Calculated properties

Calculations on ThRu2Ge2 (I4/mmm, no. 139) with GGA-PBEsol yield a density of states within about 0.2 eV of the Fermi energy of 0.492 states/eV per atom.